Simulation summary

the reaction Ir(acac)3(g) + Al(C2H5)3(g) → IrAl(s) + 3 CH2CCHCCH(g) + 3 C2H4(g) + 6 H2O(g), acac: acetylacetonate / optB88-vdW//rev-vdW-DF2 (remark: this method missed its lab check, putting depositions too far uphill) / E_elec(products) − E_elec(reactants): 11.87 eV / reaction free energy at 200 °C with each gas at 1 bar: 3.20 eV / reaction free energy at 300 °C with each gas at 1 bar: 1.56 eV / reaction free energy at 400 °C with each gas at 1 bar: -0.06 eV
aqueous [TiF2(OH)3(H2O)]⁻, distorted octahedral, singlet / B3LYP-D4/C-PCM with no outer waters / smallest bond length between Ti and F: 1.890 Å / maximum bond length r_max(Ti–F): 1.901 Å / shortest distance from Ti to a coordinated hydroxide oxygen: 1.858 Å / longest Ti–O(hydroxo) distance: 1.906 Å / length of the Ti–O(aqua) bond: 2.483 Å
a-In2O3 with interstitial H, simulation cell of 180 atoms, sample ID 5 / DFT-r2SCAN (remark: a learned potential made the glass; not checked against measurements) / ⟨E⟩ over all O sites minus E of the most stable configuration found, charge state +1: 0.79 eV / SD of the energy over all O sites, q = +1: 0.41 eV
the aqueous cleavage of the Si-N bond of SiH3-NHSiH3 (a cluster model of hydrogen-rich nitride or polysilazane) by acid hydrolysis with H3O⁺, 3 further explicit waters, etchant at 1 mol/L, associative path / r2SCAN-D4/SMD//B3LYP-D4 (remark: this method missed its lab check; the change with temperature is unreliable; rough, as its top isn't a saddle; ωB97M-V's Si-N barriers are far below those from measured etch rates) / log10 of the Eyring rate constant per bond (s⁻¹) at 80 °C and 1 M etchant: 5.4 / log10 of the Eyring rate constant per bond (s⁻¹) at 160 °C and 1 M etchant: 5.5
distorted, bare (100) slab of cubic TaN, surface Ta atom (bonded to 5 N, and to O of the adsorbate; 0.5 Å below the adsorbate-free surface's top heavy atom) beside reacted H2O (split into OH (on Ta) and H (on N)), coverage 0.65 × 10¹⁴ cm⁻² / r2SCAN ΔSCF on r2SCAN+rVV10 geometries (remark: its lab check passed, but had no case like this; the thin slab distorts; the surface is metastable, as it has a lower form; the slab is probably too thin, so it may be 0.4 eV off; other products may be lower) / tantalum 4f7/2 core-electron binding energy shift (ΔCEBE) from the same level in the substrate: 0.45 eV / initial-state contribution to the Ta 4f7/2 core-level shift relative to the substrate peak: 0.38 eV / final-state term of ΔEB(Ta 4f7/2) relative to the substrate peak: 0.07 eV
gaseous Mo(allyl)(CO)2⁺, singlet, cation of: (allyl)dicarbonylmolybdenum / B2GP-PLYP-D3(BJ)//ωB97X-D3(BJ) / ΔE_elec(triplet − singlet): 0.48 eV
CH2CCH2 on the Al/Rh-terminated (110) surface of RhAl / detailed balance with unit sticking on optB88-vdW//rev-vdW-DF2 (remark: the same calculation in rev-vdW-DF2 missed its lab check on binding energies) / lg(k_des/s⁻¹) at T = 200 °C: 1.6 / lg(k_des/s⁻¹) at T = 300 °C: 4.3 / lg(k_des/s⁻¹) at T = 400 °C: 6.3
Si27C18O45H54 model of organosilicate glass (SiCOH) with a methyl-to-silicon ratio of 2:3, reaction Si-O + H2O → Si-OH + H-O of one molecule with one Si-O bond, single 1.61 Å bond picked for low TS energy, attacked Si 4-fold coordinated by O, leaving O 2-fold coordinated by Si, bond angle at that O 133° / PBE0-D3(BJ) on r2SCAN+rVV10 geometries (remark: the glass is a bond-switching model) / calculated Γ-point band gap of the cell before the molecule is introduced: 7.91 eV / calculated HOMO–LUMO gap of the reactant-complex cell at Γ: 7.82 eV / calculated Eg (Γ point, TS): 7.87 eV / calculated cell bandgap at the Γ point after the reaction: 7.71 eV